Simulation summary

When trigonal VBr$_2$ in No. 164 is calculated with LDA (VWN) (remark: not the ground state; doubtful), the hole conductivity effective mass (directional harmonic mean) is 2.700 m_0.

We ran GLLB-SC on orthorhombic AlIn$_2$N$_3$ in No. 63 and found that its hole conductivity effective mass (directional harmonic mean) is 0.948 m_0.

We ran DFT-PBE on Pb2TiSnO6 in P4/mmm (at 3 GPa) (remark: doubtful) and found that its hole conductivity effective mass (directional harmonic mean) is 0.492 m_0.

We ran optB88-vdW on orthorhombic ordered Ge$_{0.25}$Si$_{0.75}$O$_2$ in No. 71 (+3% biaxial strain in the (010) plane) and found that its hole conductivity effective mass (directional harmonic mean) is 1.365 m_0.

We ran DFT-r2SCAN on cubic Sn$_2$HfTiO$_6$ in No. 225 and found that its hole conductivity effective mass (directional harmonic mean) is 0.392 m_0.

We ran DFT-PBE on Al3GaSb2As2 in Cmm2 (+2.4% biaxial strain in the (001) plane) and found that its hole conductivity effective mass (directional harmonic mean) is 0.116 m_0.

When rhombohedral YScInAlO$_6$ in No. 146 is calculated with DFT-PBE (remark: doubtful), the hole conductivity effective mass (directional harmonic mean) is 1.782 m_0.

We ran DFT (LDA) on monoclinic InGaAlSb$_3$ in No. 8 and found that its hole conductivity effective mass (directional harmonic mean) is 0.070 m_0.